| compound | symmetry | system | theory | remark | result |
|---|---|---|---|---|---|
| Ag3Cu | No. 123 | (110) face, 8.0 Å slab | optB86b-vdW | - | electron work function 4.44 eV |
| YZr3 | No. 194 | (0001) face, 5.2 Å slab | r2SCAN meta-GGA | - | mean nearest-neighbor separation 3.008 Å; height difference between the highest and lowest nuclei in the film 3.520 Å; separation of the closest pair of atoms 2.913 Å |
| IrNZr3 | No. 63 | tin dopant on a zirconium site (15-fold site), substituted fraction x = 1/18 | HSE06 hybrid DFT | - | near-Fermi-level density of states (DOS, window half-width ≈ 0.4 eV) 0.409 states/eV per atom |
| Nb5WC3 | P3m1 | Ta substituting for W, 1 in 4 | v2-sregTM | - | near-Fermi-level density of states (DOS, window half-width ≈ 0.4 eV) 0.426 states/eV per atom |
| Bi2Sb2SeTe5 | No. 12 | neutral antimony vacancy defect, 40-site supercell | r²SCAN0 | doubtful | M_tot per cell 0.249 Bohr magnetons; largest single-site spin moment (m_max) 0.025 Bohr magnetons |
| ordered Zr0.5Ti0.5Pd | No. 123 | (110) face, 6.5 Å slab | HSE06 hybrid DFT | - | calculated bandgap 0.00 eV |
| InLa2Pd4Zn3 | No. 115 | neutral lanthanum on the palladium site (site 1 of 3), 30-atom simulation cell, with respect to the elemental phases | vdW-DF | doubtful: it includes the strain energy of another functional's geometry | formation energy 2.85 eV |
| As2CoU | No. 129 | (100) face, 5.9 Å slab | CHGNet 0.3.0 (machine-learned potential) | - | surface energy per unit area 0.83 J/m² |
| Ag4CuIn | No. 38 | (010) face, 5.9 Å slab | DFT (PBEsol) | doubtful | electron work function 4.30 eV |
| pyrite-type cadmium peroxide | - | - | DFT (PBEsol) | - | polycrystalline longitudinal elastic wave velocity vl 5.224 km s⁻¹; speed of sound (shear waves, polycrystal) 2.456 km s⁻¹; Debye temperature ΘD from the average sound velocity 354.6 K |
| MgZn2S2Se | P3m1 | neutral Mg vacancy (next to 4 S), 48-atom cell, from the pure elements | DFT-LDA | doubtful: it includes the strain energy of another functional's geometry | formation energy 5.88 eV |
| Pt2Al3 | P-3m1 | In substituting for Pt, 8.33% In | DFT (PBEsol) | - | near-Fermi-level density of states (DOS, window half-width ≈ 0.4 eV) 0.186 states/eV per atom |
| CdSe4TeZn4 | No. 44 | - | DFT-LDA | - | me* 0.06 m0 |
| Hf3ZrNi4Ge4 | Pm | - | DFT (PBEsol) | - | calculated bandgap 0.00 eV |
| PPt5Sc | No. 123 | neutral platinum vacancy defect (12-fold site), 28-atom simulation cell, with respect to the elemental phases | DFT-LDA | doubtful: it includes the strain energy of another functional's geometry | formation energy 2.02 eV |
| ordered Cd0.5Zn0.5S | No. 25 | phosphorus dopant on a sulfur site (next to 4 Cd), substituted fraction x = 1/12 | HSE06 hybrid DFT | - | calculated largest Eg near the Fermi energy 1.488 eV; calculated energy of the lowest unoccupied state relative to the highest occupied state 0.000 eV |